DFT results

Crystal  Symmetry  System  Theory  Remark  Magnetic moment per atom [Bohr magnetons per atom]
Ni2SiO4  Fd-3m  -  rSCAN  -  0.57
Mn3Pt  Pm-3m, no. 221  (311) surface, 6.5 Å film  HSEsol  doubtful: the result may owe much to the strain of another method's geometry  3.24
MgV2Cl6  C2/m, no. 12  -  DFT-LDA  not the ground state  0.67
FeRh4  I4/mmm  (101) surface, 7.9 Å film  r2SCAN meta-GGA  not the ground state; doubtful  0.68